First-principles data

crystal & symmetry & case & functional & remark & result & observed \\
\hline
orthorhombic CrZn₅ & Cmmm, No. 65 & (010) slab & r²SCAN & - & surface energy per unit area 1.16 J m⁻² & - \\
orthorhombic BaMg₂S₃ & Immm, No. 71 & - & G0W0 with spin-orbit coupling & - & calculated electronic band gap 3.75 eV & - \\
orthorhombic BiTeBr & Pmmn, No. 59 & - & HSE06 & - & calculated min. direct gap 1.03 eV & BiTeBr (P3m1): smallest direct gap = 0.59 eV (absorption edge) \\
rhombohedral CaGeTe₂ & R-3m, No. 166 & - & r2SCAN+rVV10, Reuss's bound at 300 K & - & bulk modulus in the Reuss approximation at room temperature using r²SCAN with van der Waals corrections 43.3 GPa & - \\
tetragonal PbTiO₃ & P4mm, No. 99 & element: O, hole: whole & r2SCAN, with a whole hole & - & first inflection point of the O K-edge with a full core hole 530.5 eV; energy of the first absorption maximum at the oxygen K edge in the full-core-hole (FCH) approximation 531.0 eV; full-core-hole (FCH) O 1s photoabsorption cross section at the lowest-energy peak 0.872 Mb; O K-edge XAS energy at maximum intensity, E_max (FCH) 533.6 eV & - \\
orthorhombic Mg₃WN₄ & Pmn2₁, No. 31 & - & evGW0 & - & calculated electronic band gap 5.40 eV & - \\
monoclinic NbMoSe₄ & Cm, No. 8 & - & optB86b-vdW & - & volume 20.9 Å³/atom & - \\
Pb2Sb2Te4S & P-3m1 & - & phonons at Γ and the response to a field (r2SCAN+rVV10) & - & ε_s (AMSET input) 166.8; ħω_po 19 meV & - \\
rhombohedral Ba₅Al₉ & R-3m, No. 166 & (10-11) slab & r²SCAN & perhaps lowered by a distortion & surface energy per unit area 0.59 J m⁻² & - \\
tetragonal CsNaTe & P4/nmm, No. 129 & - & phonons at Γ and the response to a field (r2SCAN+rVV10) & - & ε_s (AMSET input) 7.5; ħω_po 14 meV & - \\
Ca3Rh2Bi3 & Cmcm & - & r2SCAN, from the optical spectrum & - & intraband plasma frequency 2.99 eV & - \\
orthorhombic Ta₃Mo₅ & Immm, No. 71 & - & optB86b-vdW & - & formation enthalpy -0.18 eV/atom & - \\
tetragonal Mn₂TeO₆ & P4₂/mnm, No. 136 & - & r²SCAN & - & volumetric mass density 5.69 g/cm^3; energy relative to competing phases 48 meV per atom; E_coh 4.52 eV/atom & density = 5.72 g/cm³ (trirutile, powder, X-ray density) \\
monoclinic Bi₃InTe₄ & Pm, No. 6 & - & r2SCAN+rVV10, from the Fermi surface & - & direction-averaged plasma frequency 0.98 eV & - \\
tetragonal GaBi₂Te & P4/mmm, No. 123 & - & r2SCAN+rVV10 & - & volume 30.3 Å³/atom & - \\
trigonal BiGaTeO₆ & P312, No. 149 & - & GGA-PBEsol & - & total magnetic moment per atom 0.00 μB/atom & - \\